Computed values

Ni-Ag-Zn compound NiAgZn4, (100)-oriented slab, ~13 Å thick ({001} of the parent tetragonal lattice), outermost Zn replaced by Cd | DFT (PBEsol) | density of states within about 0.2 eV of the Fermi level: 0.388 states/eV per atom
dihafnium nitride [Pnnm], (001) slab, film thickness 4.8 Å | HSE06 hybrid DFT | density of states within about 0.2 eV of the Fermi level: 0.661 states/eV per atom
Mg-Ag-Zn compound MgAgZn2 [I-4m2], (100) slab, film thickness 4.1 Å | HISS (remark: doubtful) | density of states within about 0.2 eV of the Fermi level: 0.269 states/eV per atom
PdBr3 (palladium bromide) [C2/m], 2D sheet, 1L | rVV10 (remark: doubtful: the average over energy may be far from the value at the Fermi level itself, and can even change the other way) | density of states within about 0.2 eV of the Fermi level: 1.658 states/eV per atom
Ca-La-Pt compound CaLa2Pt2 [P4/mbm] | vdW-DF-cx | density of states within about 0.2 eV of the Fermi level: 0.811 states/eV per atom
La2WMoC3 (lanthanum tungsten molybdenum carbide) [Cm], (010) slab, film thickness 6.8 Å | rev-vdW-DF2 | density of states within about 0.2 eV of the Fermi level: 0.605 states/eV per atom
ordered Sn1.5Ge2.5C [Imm2], (100) slab, film thickness 7.7 Å | MS-B86bl | density of states within about 0.2 eV of the Fermi level: 0.227 states/eV per atom
Li2CdSb (lithium cadmium antimonide) [Fm-3m] | r2SCAN meta-GGA | density of states within about 0.2 eV of the Fermi level: 0.261 states/eV per atom
Ti-Ta-Ru compound Ti5TaRu6 [Immm], (001) slab, film thickness 13.0 Å | HSE06 hybrid DFT | density of states within about 0.2 eV of the Fermi level: 0.420 states/eV per atom
Ni2AgSi (nickel silver silicide) [P4/mmm] | DFT (PBEsol) | density of states within about 0.2 eV of the Fermi level: 0.402 states/eV per atom | mean Fermi velocity: 5.450 10⁵ m/s | shear modulus (Hill average): 65.58 GPa | Young's modulus (Hill average): 175.0 GPa | elastic constant C11: 259.5 GPa | elastic constant C12: 145.8 GPa
Mn-Ni compound MnNi3 [I4/mmm], (100) slab, film thickness 3.5 Å | DFT (PBEsol) (remark: not the ground state) | density of states within about 0.2 eV of the Fermi level: 1.241 states/eV per atom | largest spin moment on one atom: 3.745 μB
Nb-Rh compound Nb8Rh [I4/mmm], (110) slab, film thickness 13.7 Å | r2SCAN meta-GGA | density of states within about 0.2 eV of the Fermi level: 0.871 states/eV per atom
MgV4GaC2 [P-6m2], (11-20) surface, 4.4 Å film | r2SCAN+D3(BJ)-ATM | density of states within about 0.2 eV of the Fermi level: 0.696 states/eV per atom
V4AgGaC2 (vanadium silver gallium carbide) [P-6m2], (11-20) slab, film thickness 7.2 Å | HSE06 hybrid DFT | density of states within about 0.2 eV of the Fermi level: 0.388 states/eV per atom
Ti-In compound Ti2In3 [P4/m], (110) slab, film thickness 9.5 Å | HSEsol | density of states within about 0.2 eV of the Fermi level: 0.622 states/eV per atom
Y2InN [Cmcm], (001) surface, 4.8 Å film | DFT (PBEsol) | density of states within about 0.2 eV of the Fermi level: 0.617 states/eV per atom